Calculated properties

At the DFT-HSE06 level, TcBr4 [P2/c] shows a theoretical E_gap of 2.23 eV.

According to r²SCAN+rVV10, Tl₂CdSnTe₄ [I4̄2m] has an electron effective mass of 0.21 m_e.

According to r²SCAN+U, Ni₂FeOF₅ [Pmn2₁] (remark: the magnetic order is undecided) has a largest local moment of 3.87 μB and a Js of 0.00 T.

According to r²SCAN+rVV10, Sr₄Ni₃C₁₈ [P3̄m1] (remark: the magnetic order is undecided) has a magnetization M of 0.04 Bohr magnetons per atom.